Within r2SCAN+U, La2Co2O5 [Pnma] (at 300 K) is found to have a single-grain lattice thermal conductivity κl (a axis, 100 nm grain) of 2.0 W/mK, a b-axis lattice thermal conductivity of a single 100 nm grain of 1.5 W/mK and a phonon thermal conductivity in the c direction inside one 100 nm grain of 2.2 W/mK. Within r2SCAN+rVV10, Cs3Mg2Cl7 [I4/mmm] (at 300 K) is found to have a single-grain lattice thermal conductivity κl (a axis, 100 nm grain) of 1.3 W/mK, a b-axis lattice thermal conductivity of a single 100 nm grain of 1.3 W/mK and a phonon thermal conductivity in the c direction inside one 100 nm grain of 0.41 W/mK. Within r2SCAN, disodium selenate [Fddd] (T = 300 K) is found to have a single-grain lattice thermal conductivity κl (a axis, 100 nm grain) of 1.4 W/mK, a b-axis lattice thermal conductivity of a single 100 nm grain of 1.5 W/mK and a phonon thermal conductivity in the c direction inside one 100 nm grain of 1.8 W/mK. Within r2SCAN, SnGaAsO6 [P-31c] (T = 300 K) is found to have a single-grain lattice thermal conductivity κl (a axis, 100 nm grain) of 11 W/mK, a b-axis lattice thermal conductivity of a single 100 nm grain of 11 W/mK and a phonon thermal conductivity in the c direction inside one 100 nm grain of 12 W/mK. Within r2SCAN, MnY6Si2S14 [P3] (T = 300 K) is found to have a single-grain lattice thermal conductivity κl (a axis, 100 nm grain) of 1.3 W/mK, a b-axis lattice thermal conductivity of a single 100 nm grain of 1.3 W/mK and a phonon thermal conductivity in the c direction inside one 100 nm grain of 1.5 W/mK. Within r2SCAN, strontium lanthanum copper sulfide (SrLaCuS3) [Pnma] (T = 300 K) is found to have a single-grain lattice thermal conductivity κl (a axis, 100 nm grain) of 1.6 W/mK, a b-axis lattice thermal conductivity of a single 100 nm grain of 2.2 W/mK and a phonon thermal conductivity in the c direction inside one 100 nm grain of 1.4 W/mK. barium chromium sulfide (BaCr4S7) [P2_1/c] (T = 600 K) was studied in r2SCAN, where its single-grain lattice thermal conductivity κl (a axis, 100 nm grain) equals 0.72 W/mK, its b-axis lattice thermal conductivity of a single 100 nm grain equals 0.68 W/mK and its phonon thermal conductivity in the c direction inside one 100 nm grain equals 1.1 W/mK. AlSe [P-6m2] (at 600 K) was studied in r2SCAN+rVV10, where its single-grain lattice thermal conductivity κl (a axis, 100 nm grain) equals 9.8 W/mK, its b-axis lattice thermal conductivity of a single 100 nm grain equals 9.8 W/mK and its phonon thermal conductivity in the c direction inside one 100 nm grain equals 0.56 W/mK. Within r2SCAN, Gd4Si3S12 [R3c] (at 600 K) is found to have a single-grain lattice thermal conductivity κl (a axis, 100 nm grain) of 0.37 W/mK, a b-axis lattice thermal conductivity of a single 100 nm grain of 0.37 W/mK and a phonon thermal conductivity in the c direction inside one 100 nm grain of 0.52 W/mK. Within r2SCAN, MgGa2GeN4 [I-42m] (at 300 K) is found to have a single-grain lattice thermal conductivity κl (a axis, 100 nm grain) of 26 W/mK, a b-axis lattice thermal conductivity of a single 100 nm grain of 26 W/mK and a phonon thermal conductivity in the c direction inside one 100 nm grain of 27 W/mK. NiCoGeO4 [Imma] (at 300 K) was studied in r2SCAN+U, where its single-grain lattice thermal conductivity κl (a axis, 100 nm grain) equals 13 W/mK, its b-axis lattice thermal conductivity of a single 100 nm grain equals 14 W/mK and its phonon thermal conductivity in the c direction inside one 100 nm grain equals 13 W/mK. Within r2SCAN+rVV10, BiZnO2F [P4mm] (at 300 K) is found to have a single-grain lattice thermal conductivity κl (a axis, 100 nm grain) of 4.2 W/mK, a b-axis lattice thermal conductivity of a single 100 nm grain of 4.2 W/mK and a phonon thermal conductivity in the c direction inside one 100 nm grain of 1.2 W/mK. silver chromium tin sulfide (Ag2Cr2SnS6) [C2/m] (T = 600 K) was studied in r2SCAN, where its single-grain lattice thermal conductivity κl (a axis, 100 nm grain) equals 2.0 W/mK, its b-axis lattice thermal conductivity of a single 100 nm grain equals 1.9 W/mK and its phonon thermal conductivity in the c direction inside one 100 nm grain equals 2.1 W/mK. strontium tin selenide (Sr4SnSe5) [I4] (T = 300 K) was studied in r2SCAN+rVV10, where its single-grain lattice thermal conductivity κl (a axis, 100 nm grain) equals 2.2 W/mK, its b-axis lattice thermal conductivity of a single 100 nm grain equals 2.2 W/mK and its phonon thermal conductivity in the c direction inside one 100 nm grain equals 2.3 W/mK. Within r2SCAN+rVV10, Ba3Se2S [Immm] (T = 600 K) is found to have a single-grain lattice thermal conductivity κl (a axis, 100 nm grain) of 1.9 W/mK, a b-axis lattice thermal conductivity of a single 100 nm grain of 1.9 W/mK and a phonon thermal conductivity in the c direction inside one 100 nm grain of 1.7 W/mK. Within r2SCAN+rVV10, Ba2TeS [P63/mmc] (at 600 K) is found to have a single-grain lattice thermal conductivity κl (a axis, 100 nm grain) of 0.99 W/mK, a b-axis lattice thermal conductivity of a single 100 nm grain of 0.99 W/mK and a phonon thermal conductivity in the c direction inside one 100 nm grain of 1.1 W/mK. CsAlF4·2H2O [C2/c] (at 300 K) was studied in r2SCAN, where its single-grain lattice thermal conductivity κl (a axis, 100 nm grain) equals 1.2 W/mK, its b-axis lattice thermal conductivity of a single 100 nm grain equals 0.78 W/mK and its phonon thermal conductivity in the c direction inside one 100 nm grain equals 1.1 W/mK. YAB (YAl3(BO3)4) [R32] (at 600 K) was studied in r2SCAN, where its single-grain lattice thermal conductivity κl (a axis, 100 nm grain) equals 4.7 W/mK, its b-axis lattice thermal conductivity of a single 100 nm grain equals 4.7 W/mK and its phonon thermal conductivity in the c direction inside one 100 nm grain equals 4.3 W/mK. Within r2SCAN, copper indium aluminum selenide (Cu4In3AlSe8) [P1] (T = 300 K) is found to have a single-grain lattice thermal conductivity κl (a axis, 100 nm grain) of 1.9 W/mK, a b-axis lattice thermal conductivity of a single 100 nm grain of 2.0 W/mK and a phonon thermal conductivity in the c direction inside one 100 nm grain of 1.9 W/mK. CuFeAsO6 [C2/c] (at 600 K) was studied in r2SCAN+U, where its single-grain lattice thermal conductivity κl (a axis, 100 nm grain) equals 5.3 W/mK, its b-axis lattice thermal conductivity of a single 100 nm grain equals 5.1 W/mK and its phonon thermal conductivity in the c direction inside one 100 nm grain equals 2.8 W/mK. fergusonite thulium orthoniobate (T = 300 K) was studied in r2SCAN, where its single-grain lattice thermal conductivity κl (a axis, 100 nm grain) equals 4.1 W/mK, its b-axis lattice thermal conductivity of a single 100 nm grain equals 3.1 W/mK and its phonon thermal conductivity in the c direction inside one 100 nm grain equals 4.2 W/mK. CaCuGeO4·H2O [P2_1/c] (T = 300 K) was studied in r2SCAN, where its single-grain lattice thermal conductivity κl (a axis, 100 nm grain) equals 3.6 W/mK, its b-axis lattice thermal conductivity of a single 100 nm grain equals 3.4 W/mK and its phonon thermal conductivity in the c direction inside one 100 nm grain equals 3.9 W/mK. Within r2SCAN, BiSrO2Br [Cmcm] (T = 600 K) is found to have a single-grain lattice thermal conductivity κl (a axis, 100 nm grain) of 1.6 W/mK, a b-axis lattice thermal conductivity of a single 100 nm grain of 0.44 W/mK and a phonon thermal conductivity in the c direction inside one 100 nm grain of 2.5 W/mK. Within r2SCAN, zirconium sulfide (Zr9S2) [I4_1/amd] (T = 300 K) (remark: metallic, and in good metals electrons carry most of the heat; the lattice part leaves out scattering by electrons, so may be too high) is found to have a single-grain lattice thermal conductivity κl (a axis, 100 nm grain) of 2.8 W/mK, a b-axis lattice thermal conductivity of a single 100 nm grain of 2.8 W/mK and a phonon thermal conductivity in the c direction inside one 100 nm grain of 2.2 W/mK.